Computed values

Formula  Symmetry  System  Method  Remark  Result
cubic ordered Mg0.75Cd0.25Te  P-43m  tungsten substitutional on magnesium (WMg), an ordered alloy  DD-RSH-CAM  -  zero-phonon line (ZPL) for hole capture at q = 0 1.75 eV; d_FC (hole capture, initial charge state 0) 0.32 eV; average vibrational quantum for hole capture by a center of charge 0 21 meV; lower bound on the electron–phonon coupling strength (Huang–Rhys S) for hole capture at defect charge 0 15.4; ΔE_b (classical, nonradiative hole capture, q = 0) 1.59 eV; E_em (radiative h⁺ capture, initial charge 0) 1.43 eV
Si2CN4  Aea2  K on Si's site  HSE  -  zero-phonon line for electron capture in charge state -2 3.05 eV; reorganisation energy λ for electron capture by a centre of charge -2 1.09 eV; average phonon energy for electron capture in charge state -2 101 meV; lower limit on the Huang–Rhys factor for electron capture by a center of charge -2 10.7; classical activation energy for non-radiative electron capture by a centre of charge -2 0.88 eV; PL peak position for radiative electron capture by the -2 charge state 1.96 eV
tetragonal ordered Mg0.5Zn0.5Se  P-4m2  interstitial oxygen atom (O(i)), an ordered alloy  HSE  a lower state may be missing; this method missed its lab check on levels  zero-phonon line for electron capture in charge state +1 2.74 eV; reorganisation energy λ for electron capture by a centre of charge +1 0.59 eV; average phonon energy for electron capture in charge state +1 45 meV; lower limit on the Huang–Rhys factor for electron capture by a center of charge +1 13.2; classical activation energy for non-radiative electron capture by a centre of charge +1 1.97 eV; PL peak position for radiative electron capture by the +1 charge state 2.15 eV
luzonite Ga0.75Al0.25As  -  tungsten substitutional on gallium (WGa), an ordered alloy  HSE  -  zero-phonon line (ZPL) for hole capture at q = 0 0.98 eV; d_FC (hole capture, initial charge state 0) 0.09 eV; E_em (radiative h⁺ capture, initial charge 0) 0.90 eV; emission FWHM at 300 K for hole capture in charge state 0 0.16 eV
monoclinic ordered Ga0.125Al0.875N  Cm  vanadium substitutional on gallium, an ordered alloy  r2SCAN with HSE06 band edges  this method missed its lab check on levels  zero-phonon line for electron capture in charge state +1 2.67 eV; reorganisation energy λ for electron capture by a centre of charge +1 0.72 eV; average phonon energy for electron capture in charge state +1 92 meV; lower limit on the Huang–Rhys factor for electron capture by a center of charge +1 7.9; classical activation energy for non-radiative electron capture by a centre of charge +1 1.31 eV; emission FWHM at 300 K for electron capture in charge state +1 0.62 eV
rhombohedral YOF  -  rhodium substitutional on yttrium (RhY)  DD-RSH-CAM  -  zero-phonon line for electron capture in charge state 0 4.80 eV; reorganisation energy λ for electron capture by a centre of charge 0 2.09 eV; average phonon energy for electron capture in charge state 0 52 meV; classical activation energy for non-radiative electron capture by a centre of charge 0 0.88 eV; PL peak position for radiative electron capture by the 0 charge state 2.71 eV; emission FWHM at 300 K for electron capture in charge state 0 0.89 eV
tetragonal Zn2SnO4  P4122  molybdenum substitutional on zinc (MoZn), on the 4a site with 6 O neighbours at a mean 2.13 Å  DD-RSH-CAM  a lower state may be missing  zero-phonon line for electron capture in charge state +3 2.56 eV; reorganisation energy λ for electron capture by a centre of charge +3 1.11 eV; average phonon energy for electron capture in charge state +3 80 meV; lower limit on the Huang–Rhys factor for electron capture by a center of charge +3 13.8; classical activation energy for non-radiative electron capture by a centre of charge +3 0.48 eV; PL peak position for radiative electron capture by the +3 charge state 1.45 eV
tetragonal ordered Ga0.5Al0.5Sb  P-4m2  bromine substitutional on antimony (BrSb), an ordered alloy  r2SCAN+rVV10 with HSE06 band edges  a charge may not be stable  zero-phonon line (ZPL) for hole capture at q = +1 0.78 eV; d_FC (hole capture, initial charge state +1) 0.33 eV; average vibrational quantum for hole capture by a center of charge +1 17 meV; lower bound on the electron–phonon coupling strength (Huang–Rhys S) for hole capture at defect charge +1 19.4; ΔE_b (classical, nonradiative hole capture, q = +1) 0.16 eV; emission FWHM at 300 K for hole capture in charge state +1 0.31 eV
InSb  -  strontium substitutional on indium (SrIn)  HSE  an unsure finite-size correction; this method missed its lab check on levels  zero-phonon line for electron capture in charge state 0 0.20 eV; reorganisation energy λ for electron capture by a centre of charge 0 0.40 eV
bixbyite Sc2O3  -  interstitial titanium atom (Ti(i))  r2SCAN with HSE06 band edges  a lower state may be missing; an unsure finite-size correction  zero-phonon line (ZPL) for hole capture at q = +2 3.09 eV; d_FC (hole capture, initial charge state +2) 1.21 eV; emission FWHM at 300 K for hole capture in charge state +2 0.70 eV
cubic ordered In0.25Al0.75As  P-43m  gold substitutional on indium (AuIn), an ordered alloy  DD-RSH-CAM  -  zero-phonon line (ZPL) for hole capture at q = -2 1.15 eV; d_FC (hole capture, initial charge state -2) 0.17 eV; average vibrational quantum for hole capture by a center of charge -2 29 meV; lower bound on the electron–phonon coupling strength (Huang–Rhys S) for hole capture at defect charge -2 6.0; ΔE_b (classical, nonradiative hole capture, q = -2) 1.37 eV; E_em (radiative h⁺ capture, initial charge -2) 0.98 eV
cubic ordered Mg0.25Zn0.75Se  P-43m  hafnium substitutional on magnesium (HfMg), an ordered alloy  r2SCAN with HSE06 band edges + a polaron self-interaction correction  -  zero-phonon line (ZPL) for hole capture at q = +1 1.79 eV; d_FC (hole capture, initial charge state +1) 0.31 eV; average vibrational quantum for hole capture by a center of charge +1 24 meV; lower bound on the electron–phonon coupling strength (Huang–Rhys S) for hole capture at defect charge +1 13.1; ΔE_b (classical, nonradiative hole capture, q = +1) 1.75 eV; emission FWHM at 300 K for hole capture in charge state +1 0.31 eV